DFT results

## hydroxylated α-Al2O3(0001) with a bridging OH density of 15.3 nm⁻², band of the torsion of CH3 bonded to Si (mixed with the skeletal bend at OH bonded to two Al; skeletal bend at Al bonded to six O; 4 modes per cell) at the reacting site before the step O-SiMe3* + AlMe3 → O-AlMe2* + SiMe4 (earlier: SiMe3(NMe2) binds at O-H and loses NMe2 as HNMe2), A_cell = 1.4 nm²
PBEsol results
remark: not checked against measurements; less sure, as it couples to atoms that were held
infrared band strength per cell for out-of-plane polarisation: 5.4 km/mol

## hydroxylated (101) face of α-cristobalite SiO2 with 4.9 OH nm⁻² present as single silanols, band of the torsion of OH bonded to Si (one mode per cell) at the reacting site after the step Mg-O-H* + HfCl4 → Mg-O-HfCl3* + HCl (earlier: MgCp2 binds at O-H and loses Cp as CpH, then H2O replaces the grafted group's Cp with OH, releasing CpH), A_cell = 1.6 nm²
PBEsol results
remark: not checked against measurements; the product may have lower forms; less sure, as it couples to atoms that were held
infrared band strength per cell for out-of-plane polarisation: 0.3 km/mol

## β-Si3N4(10-10) with 4.5 NH2/nm² and 4.5 NH/nm², band of the antisymmetric C-H stretch of CH3 bonded to N (the 2nd highest in wavenumber of 3 such; 4 modes per cell) at the reacting site after the step N-H* + Hf(NMe2)4 → N-Hf(NMe2)3* + HNMe2, A_cell = 1.3 nm²
rev-vdW-DF2 results
remark: not checked against measurements; the product may have lower forms
infrared band strength per cell for out-of-plane polarisation: 63 km/mol

## bare Ir(111), band of the rock of CH3 bonded to Ir (2 modes per cell) at the reacting site after the step SiMe3* → SiMe2* + Me* (earlier: SiMe3(NMe2) dissociates at its bond to NMe2), 1.0 nm² cell
PBEsol results
remark: not checked against measurements; the product may have lower forms
infrared band strength per cell for out-of-plane polarisation: 0.2 km/mol

## clean Ru(0001) surface, band of the umbrella of CH3 bonded to three Ru (one mode per cell) at the reacting site after the step OMe* → O* + CH3* (earlier: OMe is adsorbed alone), A_cell = 1.0 nm²
PBEsol results
remark: not checked against measurements; the product may have lower forms
infrared band strength per cell for out-of-plane polarisation: 25 km/mol

## amorphous InGaZnO4 surface with 6.9 OH groups per nm², band of the Si-O stretch of O bonded to Ga and Si (mixed with the Ga-O stretch of O bonded to Ga and Si; one mode per cell) at the reacting site before the step O-H* + O-SiH3* → (O)2SiH2* + H2 (earlier: SiH3(NiPr2) binds at O-H and loses NiPr2 as HNiPr2), A_cell = 1.2 nm²
rev-vdW-DF2 results
remark: not checked against measurements; one small patch, and a learned potential made the glass
infrared band strength per cell for out-of-plane polarisation: 16 km/mol

## clean Mo(110) surface, band of the symmetric C-H stretch of CH3 bonded to O (one mode per cell) at the reacting site before the step OMe* → H2C=O* + H* (earlier: OMe is adsorbed alone), A_cell = 1.1 nm²
r2SCAN+rVV10 results
remark: not checked against measurements
infrared band strength per cell for out-of-plane polarisation: 18 km/mol

## H-covered In0.5Ga0.5P(001)-2×2, band of the umbrella of CH3 bonded to Zn (one mode per cell) at the reacting site after the step Zn(CH3)2(g) + H* → ZnCH3* + CH4(g) (at a surface P atom; with one H on each dimer), 1.3 nm² cell
rev-vdW-DF2 results
remark: not checked against measurements; the product may have lower forms
infrared band strength per cell for out-of-plane polarisation: 0.1 km/mol

## Si(110) covered with hydrogen except at the reacting site, band of the Si-Cl stretch of Cl bonded to Si (2 modes per cell) at the reacting site after the step SiH2Cl2(g) → SiH2Cl* + Cl* (at two bonded surface atoms (bare Si and bare Ge)), A_cell = 1.3 nm²
rev-vdW-DF2 results
remark: not checked against measurements; the product may have lower forms
infrared band strength per cell for out-of-plane polarisation: 29 km/mol

## clean Al(111) surface, band of the C-C stretch of CH bonded to two C (mixed with the bend of CH bonded to two C; the highest in wavenumber of 4 such; one mode per cell) at the reacting site after the step RuCp2 → Ru(C5H5)* + C5H5*, A_cell = 1.1 nm²
PBEsol results
remark: not checked against measurements; the product may have lower forms
infrared band strength per cell for out-of-plane polarisation: 0.0 km/mol

## hydroxylated monoclinic HfO2(-111), with 2.3 terminal OH and 2.3 bridging OH per nm², band of the Hf-O stretch of OH bonded to two Hf (the lower in wavenumber of 2 such; one mode per cell) at the reacting site after the step O-H* + HfBr4 → O-HfBr3* + HBr, 1.3 nm² cell
PBEsol results
remark: not checked against measurements; the product may have lower forms; less sure, as it couples to atoms that were held
infrared band strength per cell for out-of-plane polarisation: 3.6 km/mol

## clean Ge(001)-2×1, band of the rock of CH3 bonded to Si (mixed with the wag of SiH2 bonded to C and Ge; 2 modes per cell) at the reacting site after the step SiH3CH3(g) → SiH2CH3* + H* (at the two atoms of one dimer (bare Ge and bare Ge)), 2.6 nm² cell
PBEsol results
remark: not checked against measurements; the product may have lower forms; rough, from few k-points
absolute IR intensity A per cell (E ∥ surface, both directions summed): 220 km/mol